Crystal  Space group  Case  observed  Method  Remark  Result
ZnCd3Sn4As6Sb2  P1  -  -  r2SCAN  -  average bond length from Zn to its 4 closest atoms 2.553 angstrom
Pd10ZnAg  C2/m  -  -  SG4  -  formation energy per atom -0.11 eV per atom
HfCo₂Ga  P6₃/mmc  neutral gallium vacancy (VGa), 32 atoms/cell  -  PBEsol  -  DOS within ~0.4 eV of E_F 1.128 states/eV per atom; spin polarisation in the vicinity of the Fermi level -24.79 %; total spin magnetic moment of the cell 5.678 μB; largest atomic spin magnetic moment 0.666 μB
GeBi₂Te₄  R-3m  titanium at the bismuth position (TiBi), 1-in-8 replacement  undoped GeBi2Te4 (R-3m): band gap = 0.2 eV (0 K)  revPBE0  doubtful  calculated largest E_g near the Fermi energy 1.459 eV
Mn₂Ge  I4/mmm  iron at the manganese position (FeMn) (12-fold site), with 12.5% iron  -  PBEsol  -  DOS within ~0.4 eV of E_F 0.871 states/eV per atom; spin polarisation in the vicinity of the Fermi level 11.07 %; total spin magnetic moment of the cell 16.86 μB; largest atomic spin magnetic moment 2.515 μB
Hf₂ZnIn  P4/mmm  (110) surface, 10.7 Å thick layer  -  PBEsol  -  DOS within ~0.2 eV of E_F 1.065 states/eV per atom
RbSb  P2₁2₁2₁  (001) surface, 19.1 Å thick layer  bulk RbSb (P212121): band gap = 0.88 eV  HSE06  -  calculated bandgap energy 1.24 eV
Co₂In₃  P-3m1  neutral indium vacancy (VIn) (11-fold site), 30 atoms/cell  -  PBEsol  doubtful  total spin magnetic moment of the cell 5.324 μB
NpAu₂Si₂  I4/mmm  (100) surface, 4.2 Å thick layer  -  PBEsol  -  surface energy 1.36 J m-2
SnPt₄Se₁₀  P-3m1  -  -  rVV10  -  DOS within ~0.4 eV of E_F 0.267 states/eV per atom; shear modulus (VRH average) 24.96 GPa; aggregate Young's modulus Y (VRH) 64.06 GPa; C11 141.3 GPa; C12 50.52 GPa; C13 31.00 GPa
CsIBr₂  R-3m  (10-10) surface, 11.1 Å thick layer  -  HSE12  -  calculated direct band gap 3.351 eV
Ge₂N₂O  Cm  cadmium at the germanium position (CdGe), 1-in-12 replacement  -  PET-OMat-S (machine-learned potential)  -  energy of substitution 5.30 eV
Zr2Ti6Si7Ge  Cm  neutral Si vacancy (site 4 of 5), 32-atom cell, from the pure elements  -  HSE06  doubtful: it includes the strain energy of another functional's geometry  E_f 3.07 eV
Cu₃Al  P3m1  (11-20) surface, 5.3 Å thick layer  -  PBEsol  -  surface energy 1.57 J m-2
Hf₄AuZnN₂  P-6m2  -  -  PET-MAD-S 1.6 (machine-learned potential)  -  shear modulus (VRH average) 81.25 GPa; aggregate Young's modulus Y (VRH) 206.0 GPa; C11 269.6 GPa; C12 79.70 GPa; C13 100.3 GPa; C33 233.2 GPa
Zn5Se2Te3  Imm2  -  -  optB88-vdW  doubtful: it includes the strain energy of another functional's geometry  formation energy per atom -0.48 eV per atom
AuAlS2  P2/c  (110) surface, 9.4 Å film  -  HSE06  -  calculated bandgap energy 1.73 eV
Cs₂TeCl₄I₂  I4/mmm  (101) surface, 12.5 Å thick layer  -  optPBE-vdW  -  ionization energy 5.98 eV
Ag₂TlAsS₄  I222  (010) surface, 6.8 Å thick layer  -  SCAN+rVV10  -  ionization energy 5.53 eV
BaMg  -  film with its surfaces parallel to the (101) planes, ~12 Å thick, outermost Ba replaced by Ca  -  PBEsol  -  work function φ 2.97 eV
Pd₄NiCuSn₂  Pmmm  platinum at the palladium position (PtPd) (site 1 of 3), with 12.5% platinum  -  rVV10  -  DOS within ~0.4 eV of E_F 0.393 states/eV per atom
SrMnSb2  P4/nmm  (101) surface, 12.2 Å film  -  MACE-MPA-0 (machine-learned potential)  not the ground state  surface energy 0.48 J m-2
Pt₄GaSn  P4/mmm  neutral platinum on the tin site (PtSn), 24 atoms/cell  -  PBEsol  -  DOS within ~0.4 eV of E_F 0.510 states/eV per atom
hexagonal WO3  P6/mmm  -  WO3 (hexagonal, P6/mmm): optical gap = 3.17 eV (nanostructure, hydrothermal nanosheet film grown with 20% ethanol, UV-Vis Tauc plot)  HISS  -  calculated largest E_g near the Fermi energy 2.356 eV; calculated HOMO-LUMO gap 2.356 eV
CsZnInP₂  C2/m  (110) surface, 11.9 Å thick layer  -  HSE06  -  calculated direct band gap 1.412 eV
SnPt₃Se₈  P-3m1  -  -  LDA  -  DOS within ~0.4 eV of E_F 0.212 states/eV per atom
Co3PtNi2  C2/m  (100) surface, 11.4 Å film  -  N12  -  magnetic moment per atom 1.11 Bohr magnetons per atom
Ba₂Cd  I4/mmm  (110) surface, 8.9 Å thick layer  -  HSE06  -  work function φ 2.53 eV
Sr₂PbSnO₆  P2₁/c  (010) surface, 11.8 Å thick layer  -  HSE06  -  ionization energy 7.01 eV
Zr₃Ta₂Ge₃  P6₃/mcm  manganese at the zirconium position (MnZr), 1-in-12 replacement  -  r2SCAN+rVV10  doubtful: it includes the strain energy of another functional's geometry  energy of substitution 1.50 eV
SrPd₂In  P6₃/mmc  (10-10) surface, 11.9 Å thick layer  -  LDA  -  DOS within ~0.2 eV of E_F 0.467 states/eV per atom
RaIn₂P₂  P6₃/mmc  cadmium at the indium position (CdIn), 1-in-12 replacement  -  r2SCAN  -  unit-cell edge length a 4.239 angstrom; unit cell dimension c 18.70 angstrom; mean dopant–neighbour distance over the 4 closest atoms 2.693 angstrom; volume change per atom 0.134 %